Calculated properties

Compound  System  Method  Remark  E_opt(-2 → -1) above E_V of 4H-SiC [eV]  Reorganization energy in the final charge state, q = -2 → -1 [eV]  ΔQ (-1/-2) [amu^½ Å]
Si vacancy (V_Si) near the interface of SiO2 with the polar basal faces of 4H-SiC  0.7 Å into the 4H-SiC from interface 1, the Si face, (0001), of 4H-SiC against SiO2, at a site bonded to 3 C + 1 O  HSE06  one site in one model; a metastable level; includes a wider rearrangement of the stack; its rebonding leaves an atom further out short of a bond; not converged with the cell's size; a broken-symmetry spin state; this method missed its lab check; includes rebonding  1.46  0.60  15.7